Relaxed structures from a DFT study of B on Si's site next to Ga on Si's site in SiC (P63mc); 4H polytype, on the Si site with 4 C at 1.89 to 1.90 Å

They can include metastable forms, forms that only their symmetry keeps from distorting, and reference structures, such as a clean host or a free molecule. Many lattices were held, and may come from another functional. Learned potentials proposed many of the starting structures, and made any amorphous part.

A supercell with the defect (1 B, 80 C, 1 Ga and 78 Si atoms), relaxed in r2SCAN:
160
Lattice="-6.1558 10.6622 0 7.6948 -2.6655 -10.0772 -12.3116 -5.3311 0" pbc="T T T"
Si -3.115 -5.353 -10.064
Si -0.012 -5.335 -10.071
Si 1.54 -2.666 -10.075
Si 4.621 -2.663 -10.075
Si 3.086 -0.001 -10.072
Si -6.13 -5.339 -10.04
C -3.229 -5.582 -8.191
C -7.71 -2.674 -8.19
C 1.558 -2.668 -8.187
C 4.622 -2.66 -8.189
C -4.707 -2.637 -8.238
C -1.457 -2.643 -8.231
C -9.236 0.002 -8.191
C -6.159 0.002 -8.193
C -3.074 -0.007 -8.19
C 0.013 0.004 -8.19
C 3.099 0 -8.185
C -7.682 2.648 -8.196
C -10.755 2.656 -8.203
C -4.613 2.663 -8.19
C -1.536 2.669 -8.19
C 1.534 2.67 -8.189
C -6.185 5.324 -8.184
C -3.086 5.333 -8.187
C 0.005 5.345 -8.189
C -6.054 -5.386 -8.142
Si -6.154 -3.558 -7.554
Si 0.008 -3.548 -7.562
Si -7.69 -0.889 -7.553
Si -4.62 -0.893 -7.558
Si -1.53 -0.897 -7.56
Si 1.553 -0.891 -7.557
Si -6.144 1.777 -7.552
Si -3.076 1.776 -7.557
Si -0.001 1.78 -7.557
Si 3.073 1.777 -7.557
Si -4.631 4.442 -7.555
Si -1.546 4.451 -7.555
Si 1.536 4.451 -7.554
Si -3.072 7.112 -7.556
B -4.63 -6.035 -7.483
Ga -3.095 -3.535 -7.531
Si 4.657 -0.883 -7.55
Si -9.223 1.802 -7.548
Si -7.734 4.429 -7.537
Si -0.001 7.145 -7.547
C -10.776 4.469 -5.787
C -7.697 -6.218 -5.662
C -9.237 -3.552 -5.663
C -6.16 -3.546 -5.663
C -10.774 -0.884 -5.663
C -7.696 -0.885 -5.662
C -4.616 -0.894 -5.664
C -1.539 -0.895 -5.665
C 1.539 -0.888 -5.664
C -12.314 1.786 -5.666
C -9.23 1.782 -5.663
C -6.153 1.776 -5.66
C -3.077 1.775 -5.663
C -0.002 1.778 -5.664
C -7.698 4.44 -5.654
C -4.619 4.441 -5.663
C -1.54 4.446 -5.664
C -6.157 7.107 -5.663
C -3.078 7.109 -5.662
C -3.082 -3.557 -5.56
Si -6.144 -5.336 -5.067
Si -10.772 2.7 -5.082
Si -7.697 -2.665 -5.036
Si -4.618 -2.673 -5.018
Si -1.541 -2.675 -5.023
Si -12.311 0.007 -5.041
Si -9.235 0.003 -5.036
Si -6.153 -0.004 -5.036
Si -3.076 -0.006 -5.04
Si -0.002 -0.003 -5.044
Si 3.08 0 -5.044
Si -13.852 2.671 -5.039
Si -7.693 2.666 -5.033
Si -4.613 2.665 -5.035
Si -1.539 2.666 -5.04
Si 1.538 2.668 -5.04
Si -9.251 5.323 -5.043
Si -6.158 5.331 -5.039
Si -3.081 5.331 -5.039
Si -4.619 7.997 -5.041
C -9.23 -5.332 -3.157
C -10.776 -2.666 -3.154
C -12.314 0.003 -3.155
C -6.154 -0.003 -3.15
C -0.001 -0.001 -3.155
C -13.85 2.668 -3.155
C -10.771 2.677 -3.177
C -1.539 2.665 -3.153
C -12.305 5.329 -3.166
C -3.081 5.327 -3.151
C -7.7 -2.664 -3.145
C -4.627 -2.662 -3.131
C -9.234 -0.002 -3.148
C -3.076 -0.002 -3.15
C -7.692 2.664 -3.149
C -4.613 2.664 -3.146
C -9.24 5.317 -3.146
C -6.157 5.329 -3.15
C -7.688 7.999 -3.134
C -4.617 7.996 -3.15
Si -10.771 -4.447 -2.534
Si -7.69 -4.445 -2.527
Si -12.314 -1.777 -2.521
Si -9.242 -1.782 -2.509
Si -6.161 -1.777 -2.509
Si -3.079 -1.778 -2.515
Si -13.856 0.891 -2.527
Si -10.773 0.896 -2.53
Si -7.69 0.887 -2.522
Si -4.615 0.886 -2.518
Si -1.538 0.889 -2.52
Si -15.388 3.553 -2.524
Si -12.307 3.556 -2.529
Si -9.234 3.55 -2.518
Si -6.153 3.552 -2.518
Si -3.072 3.55 -2.51
Si -10.772 6.216 -2.519
Si -7.699 6.216 -2.522
Si -4.619 6.218 -2.521
Si -6.154 8.887 -2.516
C -10.768 -4.458 -0.648
C -12.316 -1.776 -0.631
C -9.253 -1.79 -0.605
C -6.165 -1.778 -0.614
C -13.861 0.893 -0.644
C -10.773 0.889 -0.633
C -7.686 0.888 -0.637
C -4.613 0.888 -0.623
C -1.535 0.89 -0.625
C -9.231 3.55 -0.622
C -3.064 3.547 -0.608
C -15.387 3.553 -0.629
C -12.307 3.553 -0.629
C -6.15 3.554 -0.622
C -13.847 6.216 -0.629
C -10.773 6.219 -0.623
C -7.696 6.221 -0.623
C -4.618 6.22 -0.624
C -9.236 8.887 -0.62
C -6.152 8.888 -0.618
Si -12.306 -5.311 -0.001
Si -12.324 0.007 -0.013
Si -9.228 0.001 -0.005
Si -16.926 2.67 -0.001
Si -13.847 2.664 -0.008
Si -10.77 2.661 -0.002
Si -7.691 2.661 -0.002
Si -15.385 5.329 -0.009
Si -12.31 5.328 -0.002
Si -9.234 5.329 -0.002
Si -6.158 5.332 0
Si -3.076 5.33 0
Si -10.778 7.996 0.001
Si -7.696 8.002 0
